Simulation summary

Within HISS, tetragonal molybdenum disilicide (MoSi$_{2}$) (space group P4/mmm) (lattice fixed to that of MoAl$_{2}$) (remark: doubtful) is found to have a mean Fermi velocity of 7.528 10⁵ m/s.
monoclinic CsHF (space group C2/m) was studied in DFT (r2SCAN) (remark: doubtful; without LO-TO splitting), where its highest zone-center phonon equals 4235 cm⁻¹.
Within DFT (r2SCAN), YRh (space group P63/mmc) (remark: doubtful: a label or description may not fit the structure that was computed) is found to have a mean distance from the Rh site to its 2 nearest neighbours of 2.823 Å.
Within DFT-PBEsol, tetragonal AuLa$_{2}$Sr (space group P4mm) (remark: doubtful) is found to have a mean Fermi velocity of 2.442 10⁵ m/s.
orthorhombic PtRhRuW (space group Pmmm) was studied in PET-OMat-S (machine-learned potential), where its lowest optical phonon at the zone centre (negative if imaginary) equals 54.43 cm⁻¹.
Within rVV10, Ta2VCo2Ru (space group C2/m) is found to have a density of states within about 0.2 eV of the Fermi level of 1.064 states/eV per atom.
Within hybrid DFT (HSE06), monoclinic copper aluminum disulfide (CuAlS$_{2}$) (space group C2) is found to have a computed band gap of 3.13 eV. In the lab, CuAlS2 (chalcopyrite, I-42d) shows a band gap of 3.5 eV.
Li2CuAs (space group F-43m) was studied in RPA@r²SCAN, where its formation energy equals -0.57 eV per atom.